Simulation summary

Within PBEsol on rescaled r2SCAN geometries (VASP), vanadium at a substitutional germanium site at the extrinsic stacking fault on the (111) plane in germanium (Ge) [Fd-3m, no. 227] (q = +1, with respect to the same defect in the bulk) (remark: not checked against measurements; the charge may not stay on the guest) is found to have a segregation energy in a cubic-stacked layer 1.2 Å from the fault centre of -0.009 eV, a site energy at 2.0 Å from the fault center (hexagonal stacking) of 0.028 eV and a segregation energy in a cubic-stacked layer 5.3 Å from the fault centre of -0.030 eV.

Within r2SCAN (VASP), substitutional P on the Si site at the (5,3) triple Shockley stacking fault on the (0001) plane in carborundum (SiC) [P63mc, no. 186] (4H, Zhdanov sequence running toward the Si face, q = +1, with respect to the same defect at the bulk cubic site on the polar fault's low-energy side) (remark: not checked against measurements; uncertain by about 0.01 eV from the potential step across the fault) is found to have a segregation energy E_seg (negative if favorable) in locally cubic stacking, 0.9 Å from the fault center on the anion-face side of 0.164 eV, a site energy at 1.6 Å from the fault center toward the cation face (hexagonal stacking) of 0.236 eV, a segregation energy E_seg (negative if favorable) in locally cubic stacking, 3.5 Å from the fault center on the anion-face side of 0.097 eV, a site energy ΔE in a cubic stacking environment, 4.1 Å from the centre of the planar defect towards the cation-terminated face of 0.187 eV and a site energy at 14.2 Å from the fault center toward the cation face (hexagonal stacking) of 0.298 eV.

Within HSE06 on r2SCAN geometries (VASP), substitutional Sb on the Ga sublattice at an anti-phase boundary on (110) in gallium monoarsenide (GaAs) [F-43m, no. 216] (laterally shifted from the ideal geometry, q = 0, referenced to the corresponding bulk site) (remark: not checked against measurements; the reference site may not be converged) is found to have a segregation energy at a site with 1 gallium and 3 arsenic neighbours, 0.9 Å from the fault centre of -0.588 eV and a relative energy of the site adjacent to 4 arsenic atoms at a distance of 3.0 Å from the middle of the fault of -0.298 eV.

Within PBEsol on rescaled r2SCAN geometries (VASP), Bi on Si's site at the intrinsic stacking fault on (111) in Si [Fd-3m] (charge 0, with its carrier, as in a heavily doped crystal, relative to its site in the bulk) (remark: not checked against measurements) is found to have a site energy at 0.4 Å from the fault center (hexagonal stacking) of -0.097 eV and a site energy at 2.8 Å from the fault center (hexagonal stacking) of -0.027 eV.

Molybdenum on an aluminum site at a coherent twin boundary (CTB) on (111) in aluminium (Al) [Fm-3m, no. 225] (bulk site taken as the zero of energy) was studied in PBEsol on rescaled r2SCAN geometries (VASP) (remark: not checked against measurements; the reference site may not be converged), where its site energy at 0.0 Å from the fault center (hexagonal stacking) equals -0.039 eV and its segregation energy in a cubic-stacked layer 2.3 Å from the fault centre equals 0.224 eV.